DFT results

r2SCAN+U gives alpha-VO(TeO$_3$) (P2$_1$/c) an rms displacement u$_{rms}$ of V along [100] at T = 298 K of 0.077 angstrom, a root-mean-square displacement of vanadium atoms along b at 298 K of 0.072 angstrom, a √⟨u_c²⟩ of V at 298 K of 0.070 angstrom, an rms displacement u$_{rms}$ of Te along [100] at T = 298 K of 0.072 angstrom, a root-mean-square displacement of tellurium atoms along b at 298 K of 0.078 angstrom and a √⟨u_c²⟩ of Te at 298 K of 0.068 angstrom.

r2SCAN+rVV10 gives Cu$_2$CdSnTe$_3$Se (Cm) an rms displacement u$_{rms}$ of Sn along [100] at T = 298 K of 0.116 angstrom, a root-mean-square displacement of tin atoms along b at 298 K of 0.112 angstrom, a √⟨u_c²⟩ of Sn at 298 K of 0.114 angstrom, an rms displacement u$_{rms}$ of Te along [100] at T = 298 K of 0.120 angstrom, a root-mean-square displacement of tellurium atoms along b at 298 K of 0.113 angstrom and a √⟨u_c²⟩ of Te at 298 K of 0.121 angstrom.

r2SCAN meta-GGA gives K2PdF4 (C2/m) an rms displacement u$_{rms}$ of K along [100] at T = 298 K of 0.141 angstrom, a root-mean-square displacement of potassium atoms along b at 298 K of 0.135 angstrom, a √⟨u_c²⟩ of K at 298 K of 0.133 angstrom, an rms displacement u$_{rms}$ of Pd along [100] at T = 298 K of 0.121 angstrom, a root-mean-square displacement of palladium atoms along b at 298 K of 0.103 angstrom and a √⟨u_c²⟩ of Pd at 298 K of 0.118 angstrom.

r2SCAN+U gives CaLaMnMoO$_6$ (Pc) an rms displacement u$_{rms}$ of Ca along [100] at T = 298 K of 0.090 angstrom, a root-mean-square displacement of calcium atoms along b at 298 K of 0.085 angstrom, a √⟨u_c²⟩ of Ca at 298 K of 0.098 angstrom, an rms displacement u$_{rms}$ of La along [100] at T = 298 K of 0.084 angstrom, a root-mean-square displacement of lanthanum atoms along b at 298 K of 0.080 angstrom and a √⟨u_c²⟩ of La at 298 K of 0.082 angstrom.

r2SCAN+rVV10 gives C$_4$H$_{12}$N$_2$NiO$_6$S$_2$ (P2$_1$/c) an rms displacement u$_{rms}$ of N along [100] at T = 298 K of 0.124 angstrom, a root-mean-square displacement of nitrogen atoms along b at 298 K of 0.119 angstrom, a √⟨u_c²⟩ of N at 298 K of 0.122 angstrom, an rms displacement u$_{rms}$ of H along [100] at T = 298 K of 0.190 angstrom, a root-mean-square displacement of hydrogen atoms along b at 298 K of 0.186 angstrom and a √⟨u_c²⟩ of H at 298 K of 0.192 angstrom.

r2SCAN+U predicts that BaCo$_2$(AsO$_4$)$_2$ (R$\bar{3}$) has a √⟨u_c²⟩ of O at 298 K of 0.105 angstrom and an rms vibrational amplitude of oxygen in a direction perpendicular to c at 298 K of 0.090 angstrom.

r2SCAN meta-GGA gives Ba$_3$Rh$_2$ZrO$_9$ (P6$_3$/mmc) a √⟨u_c²⟩ of Ba at 298 K of 0.093 angstrom, an rms vibrational amplitude of barium in a direction perpendicular to c at 298 K of 0.082 angstrom, a √⟨u_c²⟩ of Rh at 298 K of 0.052 angstrom, an rms vibrational amplitude of rhodium in a direction perpendicular to c at 298 K of 0.056 angstrom, a √⟨u_c²⟩ of Zr at 298 K of 0.056 angstrom and an rms vibrational amplitude of zirconium in a direction perpendicular to c at 298 K of 0.059 angstrom.

r2SCAN meta-GGA predicts that ordered Ba$_{0.25}$Sr$_{0.75}$ZrO$_3$ (Pm) has an rms displacement u$_{rms}$ of Ba along [100] at T = 298 K of 0.076 angstrom, a root-mean-square displacement of barium atoms along b at 298 K of 0.075 angstrom, a √⟨u_c²⟩ of Ba at 298 K of 0.079 angstrom, an rms displacement u$_{rms}$ of Sr along [100] at T = 298 K of 0.088 angstrom, a root-mean-square displacement of strontium atoms along b at 298 K of 0.093 angstrom and a √⟨u_c²⟩ of Sr at 298 K of 0.096 angstrom.

r2SCAN meta-GGA gives CuMg$_2$(PO$_4$)$_2$ (P$\bar{1}$) an rms displacement u$_{rms}$ of P along [100] at T = 298 K of 0.065 angstrom, a root-mean-square displacement of phosphorus atoms along b at 298 K of 0.068 angstrom, a √⟨u_c²⟩ of P at 298 K of 0.067 angstrom, an rms displacement u$_{rms}$ of O along [100] at T = 298 K of 0.085 angstrom, a root-mean-square displacement of oxygen atoms along b at 298 K of 0.086 angstrom and a √⟨u_c²⟩ of O at 298 K of 0.088 angstrom.

r2SCAN meta-GGA gives Y$_2$Zr$_2$N$_3$ (C2/m) an rms displacement u$_{rms}$ of Y along [100] at T = 298 K of 0.059 angstrom, a root-mean-square displacement of yttrium atoms along b at 298 K of 0.057 angstrom, a √⟨u_c²⟩ of Y at 298 K of 0.059 angstrom, an rms displacement u$_{rms}$ of Zr along [100] at T = 298 K of 0.059 angstrom, a root-mean-square displacement of zirconium atoms along b at 298 K of 0.058 angstrom and a √⟨u_c²⟩ of Zr at 298 K of 0.057 angstrom.

r2SCAN meta-GGA predicts that AgBiZrS$_4$ (Imma) has an rms displacement u$_{rms}$ of Zr along [100] at T = 298 K of 0.094 angstrom, a root-mean-square displacement of zirconium atoms along b at 298 K of 0.113 angstrom, a √⟨u_c²⟩ of Zr at 298 K of 0.099 angstrom, an rms displacement u$_{rms}$ of S along [100] at T = 298 K of 0.099 angstrom, a root-mean-square displacement of sulfur atoms along b at 298 K of 0.108 angstrom and a √⟨u_c²⟩ of S at 298 K of 0.101 angstrom.

r2SCAN meta-GGA predicts that Ca(SCN)$_2$ (C2/c) has an rms displacement u$_{rms}$ of N along [100] at T = 298 K of 0.146 angstrom, a root-mean-square displacement of nitrogen atoms along b at 298 K of 0.117 angstrom, a √⟨u_c²⟩ of N at 298 K of 0.127 angstrom, an rms displacement u$_{rms}$ of S along [100] at T = 298 K of 0.129 angstrom, a root-mean-square displacement of sulfur atoms along b at 298 K of 0.126 angstrom and a √⟨u_c²⟩ of S at 298 K of 0.168 angstrom.

r2SCAN meta-GGA predicts that PbFCl-type PrOCl has a √⟨u_c²⟩ of Pr at 298 K of 0.077 angstrom, an rms vibrational amplitude of praseodymium in a direction perpendicular to c at 298 K of 0.071 angstrom, a √⟨u_c²⟩ of O at 298 K of 0.091 angstrom, an rms vibrational amplitude of oxygen in a direction perpendicular to c at 298 K of 0.075 angstrom, a √⟨u_c²⟩ of Cl at 298 K of 0.097 angstrom and an rms vibrational amplitude of chlorine in a direction perpendicular to c at 298 K of 0.114 angstrom.

r2SCAN meta-GGA gives CaLa2B10O19 (C2) an rms displacement u$_{rms}$ of Ca along [100] at T = 298 K of 0.080 angstrom, a root-mean-square displacement of calcium atoms along b at 298 K of 0.093 angstrom, a √⟨u_c²⟩ of Ca at 298 K of 0.068 angstrom, an rms displacement u$_{rms}$ of La along [100] at T = 298 K of 0.066 angstrom, a root-mean-square displacement of lanthanum atoms along b at 298 K of 0.070 angstrom and a √⟨u_c²⟩ of La at 298 K of 0.067 angstrom.

r2SCAN meta-GGA gives Cu$_2$ZnSiTe$_2$S$_2$ (Fmm2) an rms displacement u$_{rms}$ of Cu along [100] at T = 298 K of 0.130 angstrom, a root-mean-square displacement of copper atoms along b at 298 K of 0.121 angstrom, a √⟨u_c²⟩ of Cu at 298 K of 0.126 angstrom, an rms displacement u$_{rms}$ of Zn along [100] at T = 298 K of 0.140 angstrom, a root-mean-square displacement of zinc atoms along b at 298 K of 0.108 angstrom and a √⟨u_c²⟩ of Zn at 298 K of 0.120 angstrom.

r2SCAN+U predicts that ZnNi$_4$O$_5$ (Immm) has an rms displacement u$_{rms}$ of O along [100] at T = 298 K of 0.070 angstrom, a root-mean-square displacement of oxygen atoms along b at 298 K of 0.070 angstrom and a √⟨u_c²⟩ of O at 298 K of 0.070 angstrom.